Simulation summary

optB88-vdW//r2SCAN+rVV10 predicts that the reaction Hf(NEtMe)4 → Hf(NEtMe)3* + NEtMe* (Hf(NEtMe)4 = tetrakis(ethylmethylamido)hafnium) at a full inhibitor layer of bis(dimethylamino)dimethylsilane (bound by SiMe2(NMe2)2 → SiC6H17N2* + ½ H2; 1.9 per nm²), less one molecule per cell, on clean Ru(0001) (lateral cell area: 1.57 nm²) (remark: not checked against measurements) has an energy change of reaction from isolated reactants to adsorbed products of -0.54 eV.

RPA@r2SCAN on r2SCAN+rVV10 geometries predicts that GaN, layered hexagonal structure, planar layers (constrained) (epitaxial constraint: wurtzite-phase (0001), biaxial strain +2%) (remark: not checked against measurements) has an energy referenced to the wurtzite film of 494.3 meV per formula unit.

transition-state theory on r2SCAN+rVV10 gives the reaction Mo(cht)(CO)3 → C10H7MoO3* + H* (by C-H scission; Mo(cht)(CO)3 = tricarbonyl(cycloheptatriene)molybdenum) on clean W(110) (at a gas pressure of 10 Pa, in a 1.13 nm² simulation cell) (remark: this method missed its lab check on sticking probabilities; the adsorbed molecule has a nearly broken bond) a log₁₀ of the net reaction rate per surface site (s⁻¹) at 150 °C, side reactions ignored of 4.2, a log₁₀ of the net reaction rate per surface site (s⁻¹) at 250 °C, side reactions ignored of 4.1, a log₁₀ of the net reaction rate per surface site (s⁻¹) at 350 °C, side reactions ignored of 4.1 and a log₁₀ of the net reaction rate per surface site (s⁻¹) at 450 °C, side reactions ignored of 4.1.

r2SCAN+rVV10 gives a Si•(O₂Si) dangling bond near the Si(001)/SiO2 boundary in interface model 2 (0.9 Å into the amorphous SiO2 from interface 1, total charge 0, reaction: Si-H + H′2 → Si-H′ + HH′) (remark: one path at one site in one model; the same calculation in HSE06 missed its lab check) an activation barrier in the forward direction of 2.23 eV, a reverse barrier of 2.34 eV and a reaction energy (negative = exothermic) of -0.11 eV.